First-principles data

Q: What does r2SCAN give for Sr3Lu2O6 in I4/mmm (remark: has imaginary modes)?
A: The clamped-ion dielectric permittivity ε(∞) is 3.68, the refractive index n is 1.92, the Δn is 0.031, the below-bandgap Fresnel reflectance is 0.099, the electronic part of the polarisability (αel) is 20.3 Å³ per formula unit and the highest polar longitudinal optical phonon frequency is 704 1/cm.

Task: estimate the r2SCAN result for SrRuVO6 in P3.
Answer: 1D u_rms(Sr) at 0 K 0.043 angstrom, 1D u_rms(Ru) at 0 K 0.034 angstrom, 1D u_rms(V) at 0 K 0.041 angstrom and 1D u_rms(O) at 0 K 0.059 angstrom

Task: estimate the r2SCAN result for cubic Laves phase CuBe2.
Answer: ωp 5.9 eV, rms Fermi velocity 0.92 ×10⁶ m/s, D(EF) including both spins 0.14 per eV per atom, dimensionless electron–phonon coupling (EPC) strength λ 0.17, electron–phonon transport coupling constant λtr 0.18 and median phonon energy weighted by α_tr²F(ω)/ω 43 meV

Q: What does r2SCAN + SOC give for holes in CsDyS2 in P63/mmc?
A: The thermopower at 900 K for a doping level of 1e+18 cm⁻³ is 750 μV K⁻¹, the thermopower at 900 K for a doping level of 1e+19 cm⁻³ is 551 μV K⁻¹, the thermopower at 900 K for a doping level of 1e+20 cm⁻³ is 356 μV K⁻¹ and the thermopower at 900 K for a doping level of 1e+21 cm⁻³ is 181 μV K⁻¹.

Task: estimate the HSE06 result for holes in NdVO4 in I41/amd.
Answer: thermopower at 900 K for a doping level of 1e+18 cm⁻³ 886 μV K⁻¹, thermopower at 900 K for a doping level of 1e+19 cm⁻³ 688 μV K⁻¹, thermopower at 900 K for a doping level of 1e+20 cm⁻³ 489 μV K⁻¹ and thermopower at 900 K for a doping level of 1e+21 cm⁻³ 291 μV K⁻¹

Task: estimate the r2SCAN result for LiGaCl4 in P21/c.
Answer: static k value 5.8

Task: estimate the r2SCAN result for sodium trihydrogen selenite in P21/c (remark: has imaginary modes).
Answer: clamped-ion dielectric permittivity ε(∞) 2.80, refractive index n 1.67, Δn 0.055, below-bandgap Fresnel reflectance 0.063, electronic part of the polarisability (αel) 12.8 Å³ per formula unit and highest polar longitudinal optical phonon frequency 2894 1/cm

Q: What does r2SCAN+rVV10 give for magnesium formate dihydrate in P21/c?
A: The mass-specific isochoric heat capacity at 298 K is 1.22 J/g·K.

Q: What does r2SCAN give for magnesium tellurite in Pnma?
A: The highest polar longitudinal optical phonon frequency is 749 1/cm.

Q: What does HSE06 + SOC give for n-type conduction in Sr2WO5 in Pnma?
A: The max. power factor/τ (T = 300 K) is 19 ×10¹⁰ W/(m K² s), the max. power factor/τ (T = 600 K) is 28 ×10¹⁰ W/(m K² s) and the max. power factor/τ (T = 900 K) is 32 ×10¹⁰ W/(m K² s).

Q: What does r2SCAN give for Lu3AlO6 in Cmc21 (at 600 K)?
A: The lattice contribution to the thermal conductivity parallel to a is 2.7 W/m-K, the lattice contribution to the b-axis thermal conductivity is 2.3 W/m-K and the c-axis lattice thermal conductivity is 3.4 W/m-K.

Task: estimate the HSE06 + SOC result for n-type conduction in Rh2O3(II)-type gallium oxide.
Answer: thermopower at 900 K for a doping level of 1e+18 cm⁻³ -457 μV K⁻¹, thermopower at 900 K for a doping level of 1e+19 cm⁻³ -263 μV K⁻¹ and thermopower at 900 K for a doping level of 1e+20 cm⁻³ -100 μV K⁻¹

Task: estimate the r2SCAN result for Zn2TeS in Cm (at 300 K).
Answer: lattice contribution to the thermal conductivity parallel to a 10 W/m-K, lattice contribution to the b-axis thermal conductivity 12 W/m-K and c-axis lattice thermal conductivity 10 W/m-K

Q: What does r2SCAN give for Cd3BeS4 in I-42m?
A: The 1D u_rms(Cd) at 298 K is 0.118 angstrom, the 1D u_rms(Be) at 298 K is 0.105 angstrom and the 1D u_rms(S) at 298 K is 0.100 angstrom.

Q: What does PBEsol+U give for GdTiO3 in Pnma?
A: The highest polar longitudinal optical phonon frequency is 649 1/cm.

Q: What does r2SCAN+rVV10 give for Sr2GaSbSe5 in Cmc21?
A: The Sr-projected mean phonon frequency is 104 1/cm, the Ga-projected mean phonon frequency is 171 1/cm, the Sb-projected mean phonon frequency is 106 1/cm and the Se-projected mean phonon frequency is 128 1/cm.